Compound, Space group, Case, Functional, Remark, Result
CoFeBaAs₂(100) slab, I4̄m2, 7.8 Å thick film, optB86b-vdW, doubtful, electron work function 3.88 eV
Ca4Bi2O, I4/mmm, "(100) surface, 4.7 Å film", PBEsol, -, electron affinity 2.63 eV